Task: estimate the r²SCAN result for the Sc–Cu complex (Sc_Hf–Cu_i) in monoclinic hafnium oxide (space group P21/c) (total magnetization (μB): 0 for q = 0, 1 for q = -1, metastable minimum for q = 0) (remark: one charge is never the lowest (negative U); such values missed their lab check).
Answer: relaxation energy (charge 0, from the geometry of charge -1) 1.18 eV, Huang Rhys factor (charge 0, from the geometry of charge -1) 32, effective phonon energy (charge 0, along the 0/-1 configuration coordinate) 32 meV and effective phonon energy (charge -1, along the 0/-1 configuration coordinate) 28 meV